formula & symmetry & system & method & remark & surface energy per unit area [J m⁻²] \\
\hline
CaB6 & Pm-3m & (110) surface, 8.8 Å film & GGA-PBEsol & doubtful: it includes the strain energy of another functional's geometry & 3.11 \\
LaRu2P2 & I4/mmm & (101) surface, 7.5 Å film & r2SCAN meta-GGA & doubtful: it includes the strain energy of another functional's geometry & 1.56 \\
tetragonal Ga$_{3}$NAs$_{2}$ & I$\bar{4}$m2, No. 119 & (100) surface, 5.7 Å thick layer & RPBE & doubtful: it includes the strain energy of another functional's geometry & 0.49 \\
CdZnS2 & P3m1 & (11-20) surface, 9.8 Å film & revPBE & doubtful: it includes the strain energy of another functional's geometry & 0.25 \\
monoclinic MgV$_{2}$O$_{6}$ (magnesium metavanadate) & C2/m, No. 12 & (110) surface, 13.0 Å thick layer & PET-OMat-S (machine-learned potential) & - & 0.52 \\
orthorhombic TiPtSi$_{2}$ & Pmn2$_{1}$, No. 31 & (100) surface, 7.1 Å thick layer & PET-MAD-S 1.6 (machine-learned potential) & - & 1.34 \\
NbTiO4 & Cmmm & (010) surface, 6.8 Å film & r2SCAN meta-GGA & - & 0.71 \\
orthorhombic Ti$_{3}$Co$_{2}$NiSi$_{3}$ & Amm2, No. 38 & (110) surface, 3.5 Å thick layer & MACE-MPA-0 (machine-learned potential) & - & 2.29 \\
monoclinic ZnSiO$_{3}$ (zinc metasilicate) & C2/m, No. 12 & (100) surface, 19.9 Å thick layer & GGA-PBE & - & 1.44 \\
W2MoN3 & Cm & (010) surface, 8.6 Å film & r²SCAN+D3(BJ)-ATM & doubtful: it includes the strain energy of another functional's geometry & 2.20 \\
InGaAl2P4 & R3m & (11-20) surface, 5.9 Å film & r2SCAN meta-GGA & doubtful: it includes the strain energy of another functional's geometry & 0.94 \\
RuSeTe & Pmn21 & (100) surface, 5.9 Å film & PET-OMAD-S (machine-learned potential) & - & 1.20 \\
tetragonal VAu$_{4}$ & I4/m, No. 87 & (110) surface, 13.8 Å thick layer & GGA-PBE & - & 1.04 \\
TiMoSi4 & F222 & (110) surface, 4.0 Å film & GGA-PBEsol & - & 2.15 \\
RuNiSi4 & P4/mmm & (101) surface, 12.7 Å film & GGA-PBEsol & - & 1.18 \\
NbSiC2 & P63mc & (10-10) surface, 13.7 Å film & DFT-LDA & - & 1.74 \\